DFT results

formula & space group & system & theory & strain energy [meV/atom] & uniaxial stress σ (positive in tension) [GPa] \\
\hline
BaLaGaO$_{4}$ & I4mm, #107 & uniaxially strained by +3% along [001] & MACE-MPA-0+D3(BJ) (machine-learned potential) & 2.591 & 0.774 \\